First-principles data

Formula & Case & Functional & Remark & Result \\
\hline
Al(111) with one Al atom 2.4 Å below the surface replaced by P & - & BEEF-vdW on rescaled rev-vdW-DF2 geometries & the same calculation in rev-vdW-DF2 missed its lab check on pure metals & substitution energy (P taken from gaseous PH3 minus 3/2 H2, Al returned to solid Al) 0.35 eV; segregation energy (from the like site 4.7 Å deep, negative if this site is favored) -0.02 eV \\
Si-terminated IrSi(011) slab with Cu substituted at one Si site 2.7 Å below the surface & unit cell with b < a < c & r²SCAN+rVV10 on rescaled rev-vdW-DF2 geometries & the same calculation in rev-vdW-DF2 missed its lab check on pure metals & substitution energy (Cu taken from solid Cu, Si returned to solid Si) 2.89 eV; segregation energy (from the like site 4.5 Å deep, negative if this site is favored) 0.17 eV \\
Cu(110) with one Cu atom 3.7 Å below the surface replaced by Al & - & RPBE on rescaled rev-vdW-DF2 geometries & the same calculation in rev-vdW-DF2 missed its lab check on pure metals & substitution energy (Al taken from solid Al, Cu returned to solid Cu) -0.66 eV \\
substitutional I at the Ir site 2.3 Å below the Al/Ir-terminated IrAl(110) surface & - & r²SCAN+rVV10 on rescaled rev-vdW-DF2 geometries & the same calculation in rev-vdW-DF2 missed its lab check on pure metals & substitution energy (I taken from gaseous HI minus ½ H2, Ir returned to solid Ir) 6.10 eV; segregation energy (from the like site 4.4 Å deep, negative if this site is favored) -1.64 eV \\
O in place of one Rh atom in the top plane of the Rh(100) surface & O relaxes off the site & RPBE on rescaled rev-vdW-DF2 geometries & the same calculation in rev-vdW-DF2 missed its lab check on pure metals & substitution energy (O taken from gaseous H2O minus H2, Rh returned to solid Rh) 1.02 eV; segregation energy (from the like site 3.7 Å deep, negative if this site is favored) -2.95 eV \\
Si-substituted Mo(100) (one host atom replaced in the top layer) & - & RPBE on rescaled rev-vdW-DF2 geometries & the same calculation in rev-vdW-DF2 missed its lab check on pure metals & substitution energy (Si taken from solid Si, Mo returned to solid Mo) -1.56 eV; segregation energy (from the like site 4.6 Å deep, negative if this site is favored) -1.49 eV \\
single Cl-for-Mo substitution 4.6 Å deep in the Si-terminated (10-11) slab of hexagonal MoSi₂ & chlorine relaxes away from the ideal site & r²SCAN+rVV10 on rescaled rev-vdW-DF2 geometries & the same calculation in rev-vdW-DF2 missed its lab check on pure metals; a host atom moved far off its site & substitution energy (Cl taken from gaseous HCl minus ½ H2, Mo returned to solid Mo) 5.78 eV \\
substitutional N at the Ru site 4.2 Å below the Al/Ru-terminated RuAl(110) surface & nitrogen relaxes away from the ideal site & RPBE on rescaled rev-vdW-DF2 geometries & the same calculation in rev-vdW-DF2 missed its lab check on pure metals & substitution energy (N taken from gaseous NH3 minus 3/2 H2, Ru returned to solid Ru) 3.11 eV \\
one Ru atom filling a single Al vacancy 2.1 Å beneath the Al/Co-terminated (110) facet of CoAl & - & RPBE on rescaled rev-vdW-DF2 geometries & the same calculation in rev-vdW-DF2 missed its lab check on pure metals; magnetic, but relaxed without spin & substitution energy (Ru taken from solid Ru, Al returned to solid Al) 2.10 eV \\
Al-terminated Al₃Ta(110) slab with Mo substituted at one Al site 4.0 Å below the surface & - & BEEF-vdW on rescaled rev-vdW-DF2 geometries & the same calculation in rev-vdW-DF2 missed its lab check on pure metals & substitution energy (Mo taken from solid Mo, Al returned to solid Al) 1.36 eV \\
one P atom filling a single Ni vacancy 1.6 Å beneath the Ni/Si-terminated (010) facet of NiSi & P relaxes to an off-site position, axes chosen so that b < a < c & RPBE on rescaled rev-vdW-DF2 geometries & the same calculation in rev-vdW-DF2 missed its lab check on pure metals; a host atom moved far off its site; metastable, as the impurity lies over 1 eV lower away from the site & substitution energy (P taken from gaseous PH3 minus 3/2 H2, Ni returned to ferromagnetic solid Ni) 1.96 eV; segregation energy (from the like site 5.0 Å deep, negative if this site is favored) -1.03 eV \\
stepped Ir(211) with one Ir atom at a depth of 4.6 Å replaced by Ga & - & r²SCAN+rVV10 on rescaled rev-vdW-DF2 geometries & the same calculation in rev-vdW-DF2 missed its lab check on pure metals & substitution energy (Ga taken from gaseous GaH3 minus 3/2 H2, Ir returned to solid Ir) -1.88 eV \\